Simulation summary

Task: estimate the scalar-relativistic r²SCAN result for the isolated neutral S–Ir diatomic system (lowest-energy spin-unrestricted solution found).
Answer: mean-square total spin ⟨S²⟩ at a distance of 0.3 Å 0.76, mean-square total spin ⟨S²⟩ at a distance of 0.35 Å 0.76, mean-square total spin ⟨S²⟩ at a distance of 0.4 Å 0.76, mean-square total spin ⟨S²⟩ at a distance of 0.45 Å 0.76, mean-square total spin ⟨S²⟩ at a distance of 0.5 Å 0.76 and mean-square total spin ⟨S²⟩ at a distance of 0.6 Å 0.76

Task: estimate the scalar-relativistic r²SCAN result for the isolated neutral Sc–Au diatomic system (lowest-energy spin-unrestricted solution found).
Answer: mean-square total spin ⟨S²⟩ at a distance of 0.3 Å 6.01, mean-square total spin ⟨S²⟩ at a distance of 0.35 Å 0.00, mean-square total spin ⟨S²⟩ at a distance of 0.4 Å 0.00, mean-square total spin ⟨S²⟩ at a distance of 0.45 Å 0.00, mean-square total spin ⟨S²⟩ at a distance of 0.5 Å 6.01 and mean-square total spin ⟨S²⟩ at a distance of 0.6 Å 6.00

Task: estimate the scalar-relativistic r²SCAN result for the isolated neutral Ca–Ir diatomic system (lowest-energy spin-unrestricted solution found).
Answer: mean-square total spin ⟨S²⟩ at a distance of 0.7 Å 0.75, mean-square total spin ⟨S²⟩ at a distance of 0.8 Å 0.75, mean-square total spin ⟨S²⟩ at a distance of 0.9 Å 0.75, mean-square total spin ⟨S²⟩ at a distance of 1 Å 0.75, mean-square total spin ⟨S²⟩ at a distance of 1.1 Å 0.75 and mean-square total spin ⟨S²⟩ at a distance of 1.2 Å 0.76

Q: What does scalar-relativistic r²SCAN give for the isolated neutral Pd–Pt diatomic system (lowest-energy spin-unrestricted solution found)?
A: The mean-square total spin ⟨S²⟩ at a distance of 0.9 Å is 2.02, the mean-square total spin ⟨S²⟩ at a distance of 1 Å is 2.02, the mean-square total spin ⟨S²⟩ at a distance of 1.1 Å is 2.02, the mean-square total spin ⟨S²⟩ at a distance of 1.2 Å is 6.01, the mean-square total spin ⟨S²⟩ at a distance of 1.3 Å is 6.01 and the mean-square total spin ⟨S²⟩ at a distance of 1.4 Å is 2.09.

Task: estimate the scalar-relativistic r²SCAN result for the isolated neutral H–Se diatomic system (lowest-energy spin-unrestricted solution found).
Answer: mean-square total spin ⟨S²⟩ at a distance of 0.6 Å 0.75, mean-square total spin ⟨S²⟩ at a distance of 0.7 Å 0.75, mean-square total spin ⟨S²⟩ at a distance of 0.8 Å 0.75, mean-square total spin ⟨S²⟩ at a distance of 0.9 Å 0.75, mean-square total spin ⟨S²⟩ at a distance of 1 Å 0.75 and mean-square total spin ⟨S²⟩ at a distance of 1.1 Å 0.75

Q: What does scalar-relativistic r²SCAN give for the isolated neutral Cl–Co diatomic system (lowest-energy spin-unrestricted solution found)?
A: The mean-square total spin ⟨S²⟩ at a distance of 0.5 Å is 0.00, the mean-square total spin ⟨S²⟩ at a distance of 0.6 Å is 0.00, the mean-square total spin ⟨S²⟩ at a distance of 0.7 Å is 0.00, the mean-square total spin ⟨S²⟩ at a distance of 0.8 Å is 0.00, the mean-square total spin ⟨S²⟩ at a distance of 0.9 Å is 0.00 and the mean-square total spin ⟨S²⟩ at a distance of 1 Å is 2.01.

Q: What does scalar-relativistic r²SCAN give for the isolated neutral Cu–Hg diatomic system (lowest-energy spin-unrestricted solution found)?
A: The mean-square total spin ⟨S²⟩ at a distance of 1.4 Å is 0.76, the mean-square total spin ⟨S²⟩ at a distance of 1.5 Å is 0.76, the mean-square total spin ⟨S²⟩ at a distance of 1.6 Å is 0.76, the mean-square total spin ⟨S²⟩ at a distance of 1.8 Å is 0.76, the mean-square total spin ⟨S²⟩ at a distance of 2 Å is 0.76 and the mean-square total spin ⟨S²⟩ at a distance of 2.2 Å is 0.76.

Task: estimate the scalar-relativistic r²SCAN result for the isolated neutral H–Mn diatomic system (lowest-energy spin-unrestricted solution found).
Answer: mean-square total spin ⟨S²⟩ at a distance of 0.25 Å 6.02, mean-square total spin ⟨S²⟩ at a distance of 0.3 Å 6.02, mean-square total spin ⟨S²⟩ at a distance of 0.35 Å 6.02, mean-square total spin ⟨S²⟩ at a distance of 0.4 Å 6.02, mean-square total spin ⟨S²⟩ at a distance of 0.45 Å 6.02 and mean-square total spin ⟨S²⟩ at a distance of 0.5 Å 6.02

Task: estimate the scalar-relativistic r²SCAN result for the isolated neutral Sr–Ru diatomic system (lowest-energy spin-unrestricted solution found) (remark: the basis may hold a barely bound electron too tightly).
Answer: mean-square total spin ⟨S²⟩ at a distance of 0.4 Å 1.00

Task: estimate the scalar-relativistic r²SCAN result for the isolated neutral Ne–Sb diatomic system (lowest-energy spin-unrestricted solution found).
Answer: mean-square total spin ⟨S²⟩ at a distance of 1.1 Å 0.76, mean-square total spin ⟨S²⟩ at a distance of 1.2 Å 0.76, mean-square total spin ⟨S²⟩ at a distance of 1.3 Å 0.76, mean-square total spin ⟨S²⟩ at a distance of 1.4 Å 0.76, mean-square total spin ⟨S²⟩ at a distance of 1.5 Å 0.76 and mean-square total spin ⟨S²⟩ at a distance of 1.6 Å 0.76

Q: What does scalar-relativistic r²SCAN give for the isolated neutral H–S diatomic system (lowest-energy spin-unrestricted solution found)?
A: The mean-square total spin ⟨S²⟩ at a distance of 0.25 Å is 0.76, the mean-square total spin ⟨S²⟩ at a distance of 0.3 Å is 0.76, the mean-square total spin ⟨S²⟩ at a distance of 0.35 Å is 0.76, the mean-square total spin ⟨S²⟩ at a distance of 0.4 Å is 0.76, the mean-square total spin ⟨S²⟩ at a distance of 0.45 Å is 0.76 and the mean-square total spin ⟨S²⟩ at a distance of 0.5 Å is 0.76.

Task: estimate the scalar-relativistic r²SCAN result for an isolated neutral Hf–Hf atom pair (lowest-energy spin-unrestricted solution found).
Answer: mean-square total spin ⟨S²⟩ at a distance of 1.5 Å 1.01, mean-square total spin ⟨S²⟩ at a distance of 1.6 Å 1.01, mean-square total spin ⟨S²⟩ at a distance of 1.8 Å 2.01, mean-square total spin ⟨S²⟩ at a distance of 2 Å 2.03 and mean-square total spin ⟨S²⟩ at a distance of 2.2 Å 2.04

Q: What does scalar-relativistic r²SCAN give for the isolated neutral Cr–Tl diatomic system (lowest-energy spin-unrestricted solution found)?
A: The mean-square total spin ⟨S²⟩ at a distance of 0.7 Å is 0.76, the mean-square total spin ⟨S²⟩ at a distance of 0.8 Å is 0.76, the mean-square total spin ⟨S²⟩ at a distance of 0.9 Å is 0.76, the mean-square total spin ⟨S²⟩ at a distance of 1 Å is 0.76, the mean-square total spin ⟨S²⟩ at a distance of 1.1 Å is 3.76 and the mean-square total spin ⟨S²⟩ at a distance of 1.2 Å is 8.76.

Q: What does scalar-relativistic r²SCAN give for an isolated pair of neutral Ba and W atoms (lowest electronic state found, spin-unrestricted)?
A: The mean-square total spin ⟨S²⟩ at a distance of 0.9 Å is 0.00, the mean-square total spin ⟨S²⟩ at a distance of 1 Å is 0.00, the mean-square total spin ⟨S²⟩ at a distance of 1.1 Å is 0.00, the mean-square total spin ⟨S²⟩ at a distance of 1.2 Å is 2.01, the mean-square total spin ⟨S²⟩ at a distance of 1.3 Å is 2.01 and the mean-square total spin ⟨S²⟩ at a distance of 1.4 Å is 2.01.

Q: What does scalar-relativistic r²SCAN give for the isolated neutral Ca–Rb diatomic system (lowest-energy spin-unrestricted solution found)?
A: The mean-square total spin ⟨S²⟩ at a distance of 2 Å is 0.80, the mean-square total spin ⟨S²⟩ at a distance of 2.2 Å is 0.86, the mean-square total spin ⟨S²⟩ at a distance of 2.4 Å is 0.89, the mean-square total spin ⟨S²⟩ at a distance of 2.6 Å is 0.91, the mean-square total spin ⟨S²⟩ at a distance of 2.8 Å is 0.92 and the mean-square total spin ⟨S²⟩ at a distance of 3 Å is 0.93.

Q: What does scalar-relativistic r²SCAN give for the isolated neutral Ar–Cr diatomic system (lowest-energy spin-unrestricted solution found)?
A: The mean-square total spin ⟨S²⟩ at a distance of 1.8 Å is 12, the mean-square total spin ⟨S²⟩ at a distance of 2 Å is 12, the mean-square total spin ⟨S²⟩ at a distance of 2.2 Å is 12, the mean-square total spin ⟨S²⟩ at a distance of 2.4 Å is 12, the mean-square total spin ⟨S²⟩ at a distance of 2.6 Å is 12 and the mean-square total spin ⟨S²⟩ at a distance of 2.8 Å is 12.